Task: estimate the r2SCAN+rVV10 with HSE06 band edges result for the SrBiO3(10-1) [P21/c]/CdSe(110) [F-43m] interface.
Answer: ΔEv (SrBiO3 relative to CdSe) 0.86 eV and ΔEc (SrBiO3 relative to CdSe) 0.56 eV

Q: What does r2SCAN give for the a-Hf0.8B0.2O1.16N0.5/GaN interface (remark: a learned potential made the glass)?
A: The insulator mass density ρ is 8.394 g/cm3 and the ε∞ of the gate dielectric is 4.642.

Task: estimate the HSE06 result for the O-on-As substitutional defect at the interface of AlAs on (001)-oriented GaAs (at a coverage of 1.56 × 10¹⁴ atoms cm⁻²) (remark: a nearly equal site gives another shift).
Answer: segregation energy from bulk GaAs -1.02 eV, segregation energy from bulk AlAs -0.03 eV, impurity transfer energy from bulk GaAs to bulk AlAs -1.00 eV and band offset shift (AlAs − GaAs) 0.03 eV

Task: estimate the r2SCAN with HSE06 band edges result for β-Ga2O3(100) contacted by NbPtSi (remark: this method failed its lab check).
Answer: n-SBH 0.45 eV and p-SBH 3.74 eV

Task: estimate the r2SCAN with HSE06 band edges result for HfRh3 on SiGe(001) (remark: this method failed its lab check).
Answer: n-SBH 0.74 eV and p-SBH 0.30 eV

Task: estimate the r2SCAN+rVV10 result for Pm-3m TaIr3(110) on Fm-3m ZrN(100).
Answer: W_sep 3.42 J m⁻², minimum interfacial distance 2.29 Å and contact potential difference (CPD) 2.50 eV

Task: estimate the r2SCAN+rVV10 result for the GeSb2Te4(0001) [R-3m]/HgI2(001) [P42/nmc] interface.
Answer: W_sep 0.19 J m⁻², minimum interfacial distance 3.82 Å and interface dipole Δ -0.03 eV

Task: estimate the r2SCAN+rVV10 result for the CaZrO3(100) [Pnma]/Mo(110) [Im-3m] interface (remark: this method missed its lab check).
Answer: film's through-thickness static dielectric constant κ 27.9

Q: What does r2SCAN+rVV10 give for the BaB2Se6(001) [Cmce]/Cu2GeSe3(010) [Cc] interface?
A: The W_sep is 0.24 J m⁻², the minimum interfacial distance is 3.41 Å and the interface dipole Δ is 0.03 eV.

Task: estimate the r2SCAN+rVV10 result for F-43m AlAs(110) on Pna21 BiInO3(100).
Answer: W_sep 1.85 J m⁻², minimum interfacial distance 1.77 Å and interface dipole Δ 0.20 eV

Task: estimate the r2SCAN with hybrid band edges result for amorphous Ga0.8Mg0.2O1.02N0.25 on 4H-SiC (remark: a learned potential made the glass; this method failed a lab check: barrier for electrons).
Answer: ΔEc (Ga0.8Mg0.2O1.02N0.25 relative to 4H-SiC) -1.066 eV

Q: What does r2SCAN+rVV10 give for the Ga(111) [Cmce]/Hf(0001) [P63/mmc] interface?
A: The W_sep is 3.21 J m⁻², the minimum interfacial distance is 2.71 Å and the contact potential difference (CPD) is -0.30 eV.

Task: estimate the r2SCAN+rVV10 result for the La2O2S(01-11) [P-3m1]/MgSiN2(100) [Pna21] interface.
Answer: W_sep 1.45 J m⁻², minimum interfacial distance 1.66 Å and interface dipole Δ -0.92 eV

Q: What does HSE06 give for Ga in place of Si at the interface of CoSi2(001) on Si(001), with half a plane of Co (1.69×10¹⁴ per cm²) (remark: the contact is strongly strained; an idealized interface; the same calculation in r2SCAN failed its lab check)?
A: The energy on the substitutional site in the interior of Si relative to the main interface site is 0.88 eV, the solute energy relative to the main interface site (Si site, third atomic layer on the Si side) is 0.55 eV, the solute energy relative to the main interface site (substituted for Si, second atomic layer on the CoSi2 side) is 0.00 eV and the energy at the Si site in bulk CoSi2 relative to the main interface site is 0.53 eV.

Task: estimate the r2SCAN+rVV10 with HSE06 band edges result for the GaP(100) [F-43m]/As2Te3(001) [C2/m] interface.
Answer: ΔEv (GaP relative to As2Te3) -0.44 eV and ΔEc (GaP relative to As2Te3) 1.11 eV

Q: What does r2SCAN+rVV10 give for I41md NbAs(103) on P-3m1 SiTe2(10-10)?
A: The W_sep is 0.75 J m⁻², the minimum interfacial distance is 2.60 Å and the contact potential difference (CPD) is 0.30 eV.

Task: estimate the r2SCAN+rVV10 with HSE06 band edges result for K(110)/layered boron nitride-structured BN(0001).
Answer: n-SBH 1.17 eV

Q: What does r2SCAN+rVV10 give for P63/mmc Mg(0001) on P-62m TaN(11-20)?
A: The minimum interfacial distance is 2.09 Å.

Q: What does r2SCAN give for NbSi2 on O-terminated diamond(111)?
A: The interfacial energy is -2.80 J m⁻².

Task: estimate the r2SCAN+rVV10 with HSE06 band edges result for the Ag3PS4(010) [Pmn21]/Tm2O2S(0001) [P-3m1] interface (remark: 4f levels left out).
Answer: ΔEv (Ag3PS4 relative to Tm2O2S) 0.49 eV and ΔEc (Ag3PS4 relative to Tm2O2S) -1.35 eV

Task: estimate the r2SCAN+rVV10 result for the TaVO5(101) [Pnma]/MgB9N(10-11) [R-3m] interface.
Answer: W_sep 2.04 J m⁻², minimum interfacial distance 1.47 Å and interface dipole Δ -0.27 eV

Task: estimate the r2SCAN result for Ni3Sb on N-terminated diamond(111).
Answer: interfacial energy 3.43 J m⁻²

Task: estimate the r2SCAN+rVV10 with HSE06 band edges result for P4/mmm TiAlN2(001) [rock salt (100)] on I-42m Cu2CdSnS4(001) (remark: this method failed a lab check: a barrier's change between two metals on one substrate).
Answer: n-SBH 0.46 eV and p-SBH 0.61 eV

Task: estimate the r2SCAN+rVV10 result for the ZnGeP2(101) [I-42d]/ZnSiAs2(101) [I-42d] interface, coincidence cell 2 (remark: not checked against measurements).
Answer: ΔEv (ZnGeP2 relative to ZnSiAs2) -0.22 eV and ΔEc (ZnGeP2 relative to ZnSiAs2) -0.15 eV

Q: What does r2SCAN+rVV10 with HSE06 band edges give for a film of NdSe(100) [Fm-3m] on SrS(100) [Fm-3m] (remark: this method failed a lab check: a barrier's change between two metals on one substrate; 4f levels left out)?
A: The n-SBH is 0.26 eV and the p-SBH is 3.15 eV.

Q: What does r2SCAN with HSE06 band edges give for AlP(001) contacted by HfSi (remark: this method failed a lab check: a barrier's change between two contacts on one III–V crystal; this method failed a lab check: a barrier's change between two nitrides or other such compounds on Si or Ge)?
A: The n-SBH is 0.26 eV and the p-SBH is 1.99 eV.

Task: estimate the HSE06 + spin-orbit coupling result for a Ga0.8125In0.1875P/In0.25Al0.0625Ga0.6875P heterostructure, (001) orientation, at the in-plane lattice constant of GaAs.
Answer: ΔEc (In0.25Al0.0625Ga0.6875P relative to Ga0.8125In0.1875P) 0.037 eV, ΔEv (Ga0.8125In0.1875P relative to In0.25Al0.0625Ga0.6875P) 0.056 eV, calculated band gap Eg of Ga0.8125In0.1875P 1.849 eV and calculated band gap Eg of In0.25Al0.0625Ga0.6875P 1.942 eV

Task: estimate the r2SCAN+rVV10 result for Pd(111)/graphite-structured C(0001).
Answer: interlayer distance at the interface 3.10 Å

Task: estimate the r2SCAN+rVV10 result for the PrB6(111) [Pm-3m]/KMnF3(111) [Pm-3m] interface.
Answer: minimum interfacial distance 2.21 Å and interface dipole Δ -0.97 eV

Q: What does r2SCAN+rVV10 give for the TbPO4(110) [I41/amd]/Li2PdO2(011) [Immm] interface?
A: The W_sep is 0.59 J m⁻², the minimum interfacial distance is 2.05 Å and the interface dipole Δ is 1.42 eV.

Task: estimate the r2SCAN with HSE06 band edges result for ZnO(000-1) contacted by Rh3Te2 (remark: this method failed its lab check).
Answer: n-SBH 1.18 eV and p-SBH 1.32 eV

Task: estimate the r2SCAN result for a-ZrO2 with a largely disordered Re3Pb metal gate, with 2 interfacial O atoms per nm² (remark: a learned potential made the glass; this method failed its lab check).
Answer: effective work function of the metal on the dielectric 4.262 eV